Simulation summary

At the r2SCAN level, ordered Zr2Se0.25S0.75 [Imm2] shows an E_form of -1.19 eV per atom.

At the HSE06 level, a neutral Sb vacancy (site 1 of 3) in Sr2MgIr3Sb4 [P-4m2] (30-atom cell) shows a density of states within about 0.4 eV of the Fermi energy of 0.438 states/eV per atom.

According to PBEsol+DMFT, an Au substitutional on Co in B2 CoFe (1 out of 16) has a highest long-lived on-site d-electron moment in the paramagnetic (PM) phase of 2.346 μB and a largest unscreened (instantaneous) d-shell local moment of 2.637 μB.

According to PET-OMat-S (machine-learned potential), a Zr substitutional on Ga in spinel zinc gallate (1 out of 8) has a substitutional energy of -2.10 eV.

At the r2SCAN level, Ag15InSn4 [P4/mmm] shows a unit-cell parameter a of 4.188 Å and a lattice parameter c of 21.43 Å.

At the PBEsol level, a Ba substitutional on K (next to 3 Bi and 6 K) in RbK2Bi [P-6m2] (1 out of 12) (remark: doubtful) shows a substitutional energy of -0.37 eV.

According to r²SCAN-L, the neutral Al vacancy (site 1 of 5) in InAl5P4Sb2 [P3m1] (48-atom supercell, referenced to the pure elements) (remark: doubtful: it includes the strain energy of another functional's geometry) has a formation energy E_f of 3.45 eV.

According to HSE06+D3(BJ), Zr2TiSe3Te3 [Cm] (remark: doubtful: it includes the strain energy of another functional's geometry) has an E_form of -1.17 eV per atom.

According to r²SCAN+D3(BJ)-ATM, a sheet of Nb3Br8 [P-3m1] (1 layer) has a cleavage energy of 0.23 J m-2.

According to r2SCAN, the (100) surface of BPSe4 [I-4] (8.4 Å film) has an IP of 5.54 eV.

According to PBEsol+D3(BJ), a neutral Au vacancy in Rb4AuBr3 [Cmmm] (32-atom cell) has a total spin moment m_s of the cell of 0.997 μB and a largest local spin magnetic moment μ_spin of 0.109 μB.

According to LDA, Y2Cu3Ga2 [C2/m] has a density of states within about 0.4 eV of the Fermi energy of 0.516 states/eV per atom.

At the MACE-MPA-0 (machine-learned potential) level, Sc3PtZn3Si2 [P-62m] shows a K_0 of 88 GPa.

At the HISS level, a slab cut parallel to the (0001) plane of CrPd3Cu3 (thickness ≈ 11 Å, indices referred to the ordered cell, Mn substituted for the outermost Cr) shows a computed band-gap energy of 0.00 eV.

At the r2SCAN level, a Mo substitutional on Fe in FeAl (iron monoaluminide) [Pm-3m] (1 out of 16) (remark: doubtful) shows a density of states within about 0.4 eV of the Fermi energy of 0.721 states/eV per atom, a spin polarization around the Fermi energy of -64.65 %, a total spin moment m_s of the cell of 19.58 μB and a largest local spin magnetic moment μ_spin of 2.179 μB.

According to HSE06, AlGa3Sb4O16 [C2] has a computed band-gap energy of 3.36 eV.

At the HSE06 level, a GaAl3PSb3(11-20) slab [R3m] (film thickness 8.5 Å) shows an IP of 5.38 eV.

According to PBEsol, the (110) surface of TiVRhGa [F-43m] (4.3 Å film) has a workfunction of 4.31 eV.

According to PBEsol, Ca2CuFeO3Se [P4/nmm] has an E_form of -1.83 eV per atom.

According to r2SCAN, a Ta3Si(100) slab [I-4] (film thickness 10.2 Å) has a computed band-gap energy of 0.00 eV. As measured, bulk Ta3Si (A15, Pm-3n) has a band gap of 0 eV (a metal, no gap).

According to PBEsol, neutral Cu on the Ti site in TiCu2Ge [P4/mmm] (32-atom supercell, referenced to the pure elements) has a formation energy E_f of 1.72 eV.

At the PBEsol+U level, ZnCd3Ta2N6 [C2/m] (remark: doubtful: it includes the strain energy of another functional's geometry) shows a ΔE_mix vs. C2/m Cd2TaN3 and C2/m Zn2TaN3 of 17.75 meV/atom.

At the RS-DDH level, the neutral Hf vacancy (site 1 of 2) in Hf2TiGeO8 [Pmmm] (36 atoms per supercell) (remark: doubtful: the moment doesn't fit the electron count, so bands are partly filled on this k-mesh) shows a computed widest band gap in the vicinity of the Fermi level of 1.540 eV, a computed energy gap between occupied and unoccupied states of 0.000 eV, a total spin moment m_s of the cell of 1.5 μB and a largest local spin magnetic moment μ_spin of 0.515 μB.

According to r²SCAN+SOC, a P substitutional on Si (site 1 of 2) in NbMoSi2C4 [P3m1] (1 out of 8) has a substitutional energy of 0.78 eV.

According to PBEsol, an Ag substitutional on Ca in Ca2TeF2 [I4/mmm] (1 out of 10) has a substitutional energy of 4.39 eV.

At the optPBE-vdW level, a BaPdGeSi2(100) slab [I4mm] (film thickness 4.4 Å) shows a workfunction of 3.69 eV.

At the PBEsol level, CaNiSb2 [P4/nmm] shows an E_form of -0.58 eV per atom.

According to PBEsol+D3(BJ), neutral Ga on the In site (next to 1 In and 3 Se) in In2GaSe3 [C2/m] (36 atoms per supercell) has a computed widest band gap in the vicinity of the Fermi level of 0.904 eV and a computed energy gap between occupied and unoccupied states of 0.904 eV.

According to PBEsol, La3Ga6Si5Ge [R3] has a volume of 21.4 A^3/atom.

At the PBEsol level, the neutral Al vacancy in MgCu2-type ScAl2 (Sc-rich limit, 24-atom supercell) shows a formation energy E_f of 1.21 eV.

At the LDA level, a neutral C vacancy (site 4 of 4) in Ge7SiC4 [P3m1] (36-atom cell) shows a density of states within about 0.4 eV of the Fermi energy of 0.223 states/eV per atom.

According to r²SCAN+rVV10, a MnNiSn(110) slab [F-43m] (film thickness 8.2 Å) has a workfunction of 4.39 eV.